r²SCAN+rVV10 predicts that an O atom (bonded to C; one of 5 alike) of intact adsorbed W(CO)6 on OH-terminated m-ZrO2(-111) (4.5 bridging OH nm⁻²) (surface coverage 0.75 nm⁻²) has a bond length O-C of 1.15 Å and a height above the adsorbate-free surface's top heavy atom of 1.8 Å. r²SCAN+rVV10 predicts that an O atom (in COS; bonded to C, and to Si of the surface; accepting an H bond from O) of reacted COS (turned into C2H3OS (with CH3 from the slab, on Si)) on α-cristobalite SiO2(101) with 2.4 OSiMe3 and 2.4 OH per nm² (coverage 0.61 per nm²) (remark: one of several forms of this termination; other products may be lower) has a bond length O-C of 1.33 Å, a bond length O-Si (to the surface) of 1.71 Å, a hydrogen-bond length from H to its acceptor (accepted from O) of 2.24 Å and a height above the adsorbate-free surface's top heavy atom of -1.0 Å.